Calculated properties

Compound, Functional, Forward activation barrier from the adsorbed reactant [eV], "Ea,app (from the gas-phase reactant) [eV]"
CH₃CHCH₂* → CH₂CHCH₂* + H* on Ru(0001), RPBE//rev-vdW-DF2, 0.46, 0.10